According to TASK, the (001) surface of pyrite-type SiN<sub>2</sub> (6.7 Å thick layer) has a computed direct band gap of 4.648 eV.

According to N12-SX, kesterite copper zinc tin selenide (remark: doubtful) has a computed widest band gap in the vicinity of the Fermi level of 0.765 eV. Measurements on it find a band gap of 1.0 eV (kesterite, approximate value).

At the DFT-HSE06 level, Ca<sub>3</sub>Au<sub>2</sub>Zn<sub>2</sub>Sb<sub>4</sub> [P-3m1] shows a DOS within ~0.4 eV of E<sub>F</sub> of 0.098 states/eV per atom.

According to r²SCAN+rVV10+SOC, the (101) surface of Ta<sub>5</sub>RhPt<sub>4</sub> [P4/mmm] (11.1 Å thick layer) (remark: doubtful: it includes the strain energy of another functional's geometry) has a surface energy γ of 3.33 J/m^2.

At the PET-MAD-S 1.6 (machine-learned potential) level, a (100)-oriented surface of NiBaO2 [No. 63] (5.6 Å thick layer) shows a surface energy γ of 1.19 J/m^2.

According to DFT-HSE06, Rb2Al2As2O [P-1] (remark: doubtful) has an electron band mass of 0.23 m₀.

At the DFT-HSE06 level, the (010) surface of ordered LiBr<sub>0.5</sub>I<sub>0.5</sub> [Cm] (8.6 Å thick layer) shows a computed VBM–CBM gap of 5.55 eV.

At the DFT-PBEsol level, neutral V<sub>Se</sub> (next to 1 Mo and 2 Nb) in a sheet of NbMo<sub>2</sub>Se<sub>6</sub> (calculated in a cell of 27 atoms) (remark: doubtful) shows a workfunction of 5.33 eV.

At the WC level, a (010) film of Pt<sub>2</sub>B (about 8 Å thick, with gold in place of the outermost platinum) shows a DOS within ~0.2 eV of E<sub>F</sub> of 0.334 states/eV per atom.

According to WC, N<sub>O</sub> (6-fold site) in BaTi<sub>2</sub>Nb<sub>2</sub>O<sub>6</sub> [Cmmm] (1/18 substitution) has a computed occupied-unoccupied gap of 0.000 eV.

At the HISS level, a (100) film of V<sub>5</sub>Mo<sub>2</sub> (slab thickness ca. 9 Å, Miller indices {332} in the underlying cubic lattice, Ta substitution at the outermost V positions) shows a computed VBM–CBM gap of 0.00 eV.

At the DFT-PBEsol level, Y3ScAl4 [P4/mmm] shows a c<sub>33</sub> of 92.45 GPa, a c<sub>44</sub> of 74.07 GPa and an isotropic Poisson ratio (VRH) of 0.257.

At the DFT-r2SCAN level, Au<sub>12</sub>Cu<sub>3</sub>Zn [P4/mmm] shows a DOS within ~0.4 eV of E<sub>F</sub> of 0.282 states/eV per atom.

According to WC, Mg2HfZrRh2Ga2 [P-4m2] has a computed VBM–CBM gap of 0.00 eV.

According to DFT-HSE06, the (001) surface of Sr2PtI [P21/m] (9.0 Å film) has a workfunction of 3.03 eV.

According to DFT-PBEsol, the (100) surface of BeCd<sub>3</sub>S<sub>4</sub> [I-42m] (14.0 Å thick layer) has an ionisation energy of 6.16 eV.

According to DFT (LDA), the (001) surface of Y<sub>2</sub>Sc<sub>5</sub>N<sub>7</sub> [C2/m] (14.3 Å thick layer) has an electron affinity χ of 4.02 eV.

According to rVV10, CoRhTe2Br2 [Pm] has a bulk modulus K of 36 GPa.

According to DFT (LDA), the (110) surface of TiSnS<sub>4</sub> [Imma] (7.5 Å thick layer) has a computed direct band gap of 0.536 eV.

According to PET-OMat-S (machine-learned potential), Rb<sub>2</sub>MgFeH<sub>6</sub> [P-3m1] has a bulk modulus K of 21 GPa.

At the PBEsol+U level, TiMn2O6 [P-31m] (remark: not the ground state) shows a total magnetic moment per atom of 0.67 μ_B/atom.

At the PET-OMat-S (machine-learned potential) level, Fe<sub>Ti</sub> in ordered Zr<sub>0.5</sub>Ti<sub>0.5</sub>Te<sub>2</sub> [P2/m] (1/4 substitution) (remark: doubtful: it includes the strain energy of another functional's geometry) shows a substitutional energy of 2.61 eV.

According to DFT-PBEsol, MgPb<sub>2</sub>S<sub>3</sub> [Immm] has an electron band mass of 0.24 m₀.

At the DFT-PBEsol level, the (110) surface of ordered Mg<sub>0.2</sub>Zn<sub>0.8</sub>Rh [P4/mmm] (6.4 Å thick layer) shows a workfunction of 4.79 eV.